| crystal | system | functional | remark | segregation energy from a substitutional site in bulk Al (negative if bound) (most stable site) [eV] |
|---|---|---|---|---|
| fcc Al symmetric tilt Σ5 (310)/[001] GB with Cu solute | areal solute density 1/1.01 nm⁻² | GGA-PBEsol | the same calculation in r2SCAN missed its lab check | -0.50 |